With M06, we obtain for Mg3BN3 [P4/mmm] a calculated band gap E_g of 2.41 eV.

Calculations on AuCuTiZn [F-43m] with HSE06 yield a calculated band gap E_g of 0.00 eV.

Calculations on Hf2NSn MAX phase [P63/mmc] with HSE12s yield a calculated band gap E_g of 0.00 eV.

With r²SCAN+SOC, we obtain for AgCuGa2Ti2 [P-6m2] (at 12 GPa) a calculated band gap E_g of 0.00 eV.